Calculated properties

Q: What does r²SCAN give for a (110)-oriented surface of BaNi$_2$Si$_2$ (Cmcm, #63) (2 Si termination above BaNi$_2$)?
A: The electron work function is 4.19 eV.

Task: estimate the r²SCAN result for a (0001)-oriented surface of V$_4$CP$_2$ (P-62m, #189) (V$_6$P$_5$ termination above V$_6$C$_3$P).
Answer: electron work function 4.28 eV

Task: estimate the r²SCAN result for a (101)-oriented surface of La$_3$NiSi$_3$ (Imm2, #44) (Si termination above La, Si, La and Si).
Answer: electron work function 3.52 eV

Q: What does r²SCAN give for a (010)-oriented surface of Zr$_8$Co$_2$IrCu (C222, #21) (4 Zr termination above 2 Zr)?
A: The electron work function is 3.46 eV.

Task: estimate the r²SCAN result for the (001) surface of Co5Al4Ge (P4/mmm) (ending in half a plane of Ge over Co).
Answer: electron work function 4.65 eV

Task: estimate the r²SCAN result for a (001)-oriented surface of CrMnIr$_2$ (P4/mmm, #123) (2 Ir termination above CrMn).
Answer: electron work function 5.02 eV

Task: estimate the r²SCAN result for a (10-11)-oriented surface of Ta$_6$CN$_2$ (P-31m, #162) (Ta termination above Ta, Ta and N).
Answer: electron work function 3.79 eV

Q: What does r²SCAN give for the (001) surface of Sr2CuMnO3S (P4/nmm) (ending in O over Sr)?
A: The electron work function is 2.94 eV.